DFT results

compound	case	theory	remark	result
amorphous phase of In-Ga-Zn-O with 4:1:1 cation stoichiometry	102 O atoms, melt-quench model no. 4, without defects	LAK on r2SCAN geometries	such values missed their lab check; a learned potential made the glass	mean size of the quadrupole coupling C_Q of ¹⁷O (over all) 2.80 MHz; mean size of the quadrupole coupling C_Q of ¹⁷O (over the 25 bonded to 3 metals) 4.18 MHz; mean size of the quadrupole coupling C_Q of ¹⁷O (over the 77 bonded to 4 metals) 2.34 MHz
amorphous InGaZnO4	96 O atoms, defect-free, quenched sample 4	DFT-r2SCAN	such values missed their lab check; a learned potential made the glass	mean size of the quadrupole coupling C_Q of ¹⁷O (over all) 3.66 MHz; mean size of the quadrupole coupling C_Q of ¹⁷O (over the 54 bonded to 3 metals) 4.62 MHz; mean size of the quadrupole coupling C_Q of ¹⁷O (over the 42 bonded to 4 metals) 2.41 MHz
amorphous phase of In-Ga-Zn-O with 1:1:2 cation stoichiometry	90 O atoms, melt-quench model no. 4, without defects	r2SCAN with semicore states	such values missed their lab check; a learned potential made the glass	mean size of the quadrupole coupling C_Q of ¹⁷O (over all) 3.53 MHz; mean size of the quadrupole coupling C_Q of ¹⁷O (over the 37 bonded to 3 metals) 4.54 MHz; mean size of the quadrupole coupling C_Q of ¹⁷O (over the 53 bonded to 4 metals) 2.83 MHz